First-principles data

| Formula | Space group | Functional | Shear elastic modulus [GPa] | Elastic modulus [GPa] | Lateral contraction ratio ν | Mass density [g/cc] | Inverse volume compressibility [GPa] | Ranganathan–Ostoja-Starzewski anisotropy index | experiment |
|---|---|---|---|---|---|---|---|---|---|
| GaCuTeSe | #24 | r2SCAN+rVV10 | 29.5 | 76.7 | 0.30 | 5.84 | 64.1 | 0.76 | - |
| Y2CaSi2S8 | #9 | r²SCAN | 17.1 | 45.6 | 0.33 | 3.02 | 44.1 | 0.65 | - |
| Ga4CuIr3Y2 | #115 | r²SCAN | 26.8 | 75.5 | 0.41 | 10.3 | 138 | 2.4 | - |
| Hg | #65 | r²SCAN | 4.2 | 11.9 | 0.43 | 12.6 | 29.3 | 14 | Hg (solid, R-3m): Young's modulus = 27.4 GPa (83 K), Poisson's ratio = 0.364 (83 K), density = 14.26 g/cm³ (single crystal, 227 K), bulk modulus = 38.2 GPa (isothermal) |
| Zn7AuY2 | #115 | r²SCAN | 23.5 | 64.8 | 0.38 | 7.67 | 89.0 | 2.1 | - |
| La4Sb2Te | #122 | r2SCAN+rVV10 | 30.7 | 78.7 | 0.28 | 6.86 | 60.8 | 0.39 | - |
| Li3AsO4 | #31 | r²SCAN | 40.9 | 103 | 0.26 | 3.20 | 71.2 | 0.05 | density = 3.07 g/cm³ (orthorhombic, 288 K) |
| Tc2Sr3O7 | #139 | r²SCAN | 82.6 | 211 | 0.28 | 5.92 | 157 | 0.24 | - |
| Au2CaBa | #123 | r²SCAN | 18.0 | 47.6 | 0.32 | 8.65 | 44.1 | 0.19 | - |
| Hf2TeS6 | #12 | r2SCAN+rVV10 | 20.6 | 51.8 | 0.26 | 5.28 | 26.3 | 8.9 | - |
| ZrBiAgS4 | #74 | r²SCAN | 22.9 | 61.4 | 0.34 | 5.23 | 63.0 | 0.60 | - |
| CsCl-type AlRh | - | r²SCAN | 117 | 298 | 0.27 | 8.17 | 216 | 0.01 | density = 8.1 g/cm³ (X-ray) |
| CaAg3Ga2 | Cmmm | r²SCAN | 33.1 | 86.8 | 0.31 | 7.15 | 75.1 | 0.21 | - |
| C7H10N2O5 | #4 | r2SCAN+rVV10 | 11.8 | 30.3 | 0.28 | 1.73 | 19.3 | 4.2 | - |
| GaRhNi2Sc4 | #166 | r²SCAN | 51.3 | 134 | 0.30 | 5.84 | 113 | 0.15 | - |
| Hf4Rh7Ge6 | Im-3m | r²SCAN | 95.6 | 247 | 0.29 | 11.6 | 196 | 0.07 | - |